First-principles data

formula; space group; system; functional; remark; result
alpha-Al2O3; R-3c; vacancy of Al, charge +3, spin 2, about C1 symmetry, nucleus: O with 1 O at 1.49 Å and 2 Al at 2.08 to 2.15 Å, 2.67 Å from the atom with the most spin; r²SCAN on HSE06 geometries; "a lower, rearranged state exists; the state is in doubt; the ground state is unsure"; "¹⁷O nuclear quadrupole coupling e²Qq/h -20.0 MHz; Voronoi spin population of the atom 0.126 electrons"
monoclinic ZrO2; P21/c; Ti on Zr's site, charge +1, spin 1/2, about C1 symmetry, nucleus: O with 1 Ti at 1.86 Å and 2 Zr at 2.19 to 2.24 Å, 2.61 Å from the atom with the most spin; r²SCAN on HSE06 geometries; a lower, rearranged state exists; "¹⁷O nuclear quadrupole coupling e²Qq/h -1.87 MHz; Voronoi spin population of the atom 0.100 electrons"
InGaZnO₄; #10; complex of an aluminum-for-gallium substitution and the gallium vacancy, Ga and Zn ordered in rows, charge -2, spin 1/2, about Cs symmetry, nucleus: O with 1 Al at 1.81 Å and 2 Zn at 1.90 Å, 2.57 Å from the atom with the most spin; r²SCAN on HSE06 geometries; -; "¹⁷O nuclear quadrupole coupling e²Qq/h 3.13 MHz; Voronoi spin population of the atom 0.205 electrons"
anatase TiO₂; -; iron-for-titanium substitution, charge -2, spin 2, about D2d symmetry, nucleus: O with 2 Ti at 1.83 to 1.91 Å and 1 Fe at 2.04 Å, 2.04 Å from the atom with the most spin, mean of 4 alike; r²SCAN on HSE06 geometries; -; "¹⁷O nuclear quadrupole coupling e²Qq/h -0.99 MHz; Voronoi spin population of the atom 0.064 electrons"
monoclinic HfO₂; #14; nickel-for-hafnium substitution, charge +2, spin 1, about C1 symmetry, nucleus: O with 3 Hf at 2.02 to 2.18 Å, 2.76 Å from the atom with the most spin; DD-PBE0 on HSE06 geometries; "a lower, rearranged state exists; the sign means little, as η is near 1"; ¹⁷O nuclear quadrupole coupling e²Qq/h 1.28 MHz
sinoite (Si₂N₂O); -; aluminum-for-silicon substitution, charge 0, spin 1/2, about C1 symmetry, nucleus: O with 2 Si at 1.61 to 1.64 Å, 2.64 Å from the atom with the most spin; r²SCAN on HSE06 geometries; -; "¹⁷O nuclear quadrupole coupling e²Qq/h -4.81 MHz; Voronoi spin population of the atom 0.027 electrons"
alpha-quartz SiO2; P3221; Ge on Si's site next to interstitial O, charge +1, spin 1/2, about C1 symmetry, nucleus: O with 1 O at 1.31 Å and 1 Ge at 1.93 Å, part of the defect and with the most spin; HSE06; the sign means little, as η is near 1; "¹⁷O nuclear quadrupole coupling e²Qq/h -13.5 MHz; nuclear quadrupole coupling asymmetry η 0.94"
bixbyite In2O3; Ia-3; interstitial H next to interstitial O, charge 0, spin 1/2, about C1 symmetry, nucleus: O with 2 In at 2.13 to 2.18 Å and 1 O at 2.42 Å, part of the defect and with the most spin; r²SCAN on HSE06 geometries; this charge is never the stable one; "¹⁷O nuclear quadrupole coupling e²Qq/h -12.6 MHz; Voronoi spin population of the atom 0.720 electrons"
monoclinic Ga₂O₃; -; nickel-for-gallium substitution, charge 0, spin 1/2, on the Ga site with 6 O at a mean 2.00 Å, about C1 symmetry, nucleus: O with 3 Ga at 1.85 to 2.03 Å and 1 Ni at 2.12 Å, 2.12 Å from the atom with the most spin; r²SCAN on HSE06 geometries; -; "¹⁷O nuclear quadrupole coupling e²Qq/h -2.46 MHz; Voronoi spin population of the atom 0.080 electrons"
ZnO; -; selenium-for-oxygen substitution, charge +1, spin 1/2, about C1 symmetry, nucleus: O with 4 Zn at 1.92 to 2.00 Å, 3.28 Å from the atom with the most spin; PBEsol on HSE06 geometries; -; "¹⁷O nuclear quadrupole coupling e²Qq/h -1.39 MHz; Voronoi spin population of the atom 0.017 electrons"
zircon-type HfSiO₄; -; boron-for-silicon substitution, charge 0, spin 1/2, about Cs symmetry, nucleus: O with 1 B at 1.63 Å and 2 Hf at 2.30 to 2.37 Å, with the most spin; r²SCAN on HSE06 geometries; -; "¹⁷O nuclear quadrupole coupling e²Qq/h -11.2 MHz; Voronoi spin population of the atom 0.749 electrons"
ordered Hf₀.₅Zr₀.₅O₂; #7; oxygen self-interstitial, polar orthorhombic phase, Hf and Zr in alternate (001) planes, charge +1, spin 1/2, about C1 symmetry, nucleus: O with 2 Zr at 2.13 to 2.32 Å and 2 Hf at 2.15 to 2.23 Å, 2.57 Å from the atom with the most spin; r²SCAN on HSE06 geometries; this charge is never the stable one; "¹⁷O nuclear quadrupole coupling e²Qq/h -1.14 MHz; Voronoi spin population of the atom 0.017 electrons"